When a free-standing (111) film of 5 cation layers cut from cubic (Fm-3m) ZrO2 (with 4 H2O taken up on each face per 45 Å² cell) is calculated with one-shot HSE06 on r²SCAN+rVV10 orbitals and geometries (remark: not checked against measurements; the film left that phase as it relaxed, and what it became depends on the search), the excess energy per surface area (mean of both faces, relative to the crystal and free H2O at 0 K) is -0.471 J/m² and the energy relative to the bulk monoclinic (P21/c) phase and free H2O at 0 K is 42.9 meV per cation.